First-principles data

With r2SCAN+rVV10, we obtain for Zn$_{2}$(Se$_{2}$)$_{2}$·11H$_{2}$O [P2$_{1}$] a formation energy of -0.95 eV/atom.

With r2SCAN meta-GGA, we obtain for Ag1 F6 K2 [I4/mmm] a formation energy of -2.00 eV/atom.

With r2SCAN meta-GGA, we obtain for Al1 B1 O4 Sr1 [I$\bar{4}$] a formation energy of -3.09 eV/atom.

With r2SCAN meta-GGA, we obtain for F5 Li1 Pd2 [Cc] a formation energy of -1.82 eV/atom.

With r2SCAN meta-GGA, we obtain for Na$_{3}$VO$_{4}$ (sodium orthovanadate) [I$\bar{4}$2m] (nonmagnetic calculation) a formation energy of -2.29 eV/atom. In the lab, Na3VO4 (phase not stated) shows a formation enthalpy of -420 kcal/mol (298 K).

Calculations on CaCeTa2O8 [P2] (no spin) with r2SCAN meta-GGA yield a formation energy of -3.36 eV/atom.

With r2SCAN meta-GGA, we obtain for Ag1 Ga1 Y1 [C2/m] a formation energy of -0.54 eV/atom.

With r2SCAN meta-GGA, we obtain for Al8 Mn3 O18 [R$\bar{3}$] a formation energy of -2.86 eV/atom.

With r2SCAN meta-GGA, we obtain for Ba1 C2 Fe1 O6 [R$\bar{3}$] a formation energy of -1.93 eV/atom.

With r2SCAN meta-GGA, we obtain for F5 Li1 Th1 [P2$_{1}$2$_{1}$2$_{1}$] a formation energy of -4.04 eV/atom.

With r2SCAN+rVV10, we obtain for InTaS2 [P-6m2] a formation energy of -1.02 eV/atom.

Calculations on Cs2LiMn(CN)6 [Fm-3m] with r2SCAN meta-GGA yield a formation energy of -0.21 eV/atom.

With r2SCAN meta-GGA, we obtain for F3 K1 Pd1 [Pm$\bar{3}$m] a formation energy of -2.04 eV/atom.

With r2SCANh, we obtain for Cu1 Lu1 O2 [P6$_{3}$/mmc] a formation energy of -2.62 eV/atom.

Calculations on Cu3 Sc2 Si1 [P6$_{3}$/mmc] with r2SCAN meta-GGA yield a formation energy of -0.46 eV/atom.

With r2SCAN meta-GGA, we obtain for CdSnAs2 [P-4m2] a formation energy of -0.18 eV/atom. Experimentally, CdSnAs2 (I-42d) has a formation enthalpy of -60.7 kJ/mol.

With DFT (PBE), we obtain for ScVNi2Si2 [Pmn21] a formation energy of -0.71 eV/atom.

With DFT (PBE), we obtain for Ca1 Cu1 Sr1 [Fmmm] a formation energy of -0.02 eV/atom.

With r2SCAN meta-GGA, we obtain for Al1 Co1 Sc1 [Pnma] a formation energy of -0.42 eV/atom.

With r2SCAN meta-GGA, we obtain for Ca1 O6 U2 [C2/c] a formation energy of -3.57 eV/atom.

With HSE06 hybrid DFT, we obtain for Cu3 Lu1 S3 [R$\bar{3}$] a formation energy of -1.02 eV/atom.

With DFT (PBE), we obtain for Mg1 Sr1 Zn1 [Pnma] a formation energy of -0.17 eV/atom.

With r2SCAN meta-GGA, we obtain for Bi9 Na11 [I4/m] a formation energy of -0.38 eV/atom.

With r2SCAN+rVV10, we obtain for Tl2Bi2CuO5 [P4] a formation energy of -0.99 eV/atom.